Simulation summary

GGA-PBEsol gives AlO3PSe (No. 1) a static dielectric constant of 5.2.
GGA-PBEsol gives RbK3Na4S4 (rubidium potassium sodium sulfide) (No. 107) (+5.4% shear strain between [100] and [001]) a static dielectric constant of 9.0.
GGA-PBEsol predicts that AsNOTh2 (No. 156) (+1.5% biaxial strain in the (0001) plane, other dimensions held) (remark: doubtful) has a static dielectric constant of 27.4.
GGA-PBEsol gives BeCu2Br4 (beryllium copper bromide) (No. 121) a static dielectric constant of 6.1.
GGA-PBEsol predicts that CsNO3 (No. 59) (+2% biaxial strain in the (100) plane) has a static dielectric constant of 7.3. As measured, unstrained CsNO3 (phase not stated) has a static permittivity of 9.4 (single crystal, along a, 298 K, at 500 kHz).
r2SCAN+D3(BJ) predicts that monoclinic InVO4 (C2/m) has a static dielectric constant of 9.5.
GGA-PBEsol predicts that AlIn3S2Se4 (No. 1) (remark: doubtful) has a static dielectric constant of 12.4.
GGA-PBEsol gives B3As2N (Cmc21) a static dielectric constant of 10.4.
r²SCAN predicts that moissanite-6H (CSi) (+3% biaxial strain in the (11-20) plane) has a static dielectric constant of 10.2. Experiment gives unstrained CSi (6H, P63mc) a static permittivity of 10 (300 K).
GGA-PBEsol gives Bi4CsKMg4Rb2 (No. 107) (on the lattice of CsKRb2Mg4Sb4) (remark: doubtful) a static dielectric constant of 13.7.
r²SCAN gives Li2Ba2ZrS5 (C2/m) (-1% biaxial strain in the (001) plane) a static dielectric constant of 28.0.
GGA-PBEsol predicts that RbCdTlCl6 (rubidium cadmium thallium chloride) (No. 149) has a static dielectric constant of 7.3.